First-principles data

| compound | space group | system | functional | ε_⊥ (normal to the (110) plane) [%] |
|---|---|---|---|---|
| tetragonal La₂CuAu₃Sn₄ | P-4m2 | ε_biax = +0.8% in the (110) plane | r²SCAN | -0.802 |
| tetragonal V₅Al₄ | I4/mmm | ε_biax = -0.5% in the (110) plane | r²SCAN | 0.393 |